First-principles data

When K2RbCsO4 (C2) is calculated with SCAN, the alloy formation enthalpy from the C2/c parent compounds CsKO2 and RbKO2 is 2.110 meV per atom. We ran DFT-r2SCAN on VAg3Te4 (P-43m) and found that its lowest optical-branch frequency at the BZ center (negative for an imaginary mode) is 33.95 cm⁻¹. We ran DFT (LDA) on Sn2O3 (R-3) ((0001) biaxial strain, ε = +1.2%) (remark: doubtful: it relaxed to a cell whose proportions differ from the given one's by over 8%) and found that its lowest optical-branch frequency at the BZ center (negative for an imaginary mode) is 109.5 cm⁻¹. When SrBaSbF (P4/nmm) is calculated with r2SCAN+D4 (remark: without LO-TO splitting), the highest-frequency Γ mode without LO–TO splitting is 214 cm⁻¹.